compound  space group  functional  result
GaAu8Cu2  C2/m  r2SCAN  number of 3d electrons per copper atom in filled states 9.8; Cu 3d-band center vs. E_F (occupied states) -2.37 eV; number of 5d electrons per gold atom in filled states 9.7; Au 5d-band center vs. E_F (occupied states) -4.59 eV; number of 4s electrons per gallium atom in filled states 1.5; Ga 4s-band center vs. E_F (occupied states) -6.47 eV
PbHCl3  P-1  r2SCAN+rVV10  mean Bader atomic volume of lead 25.2 Å3; mean Bader atomic volume of hydrogen 3.3 Å3; mean Bader atomic volume of chlorine 32.1 Å3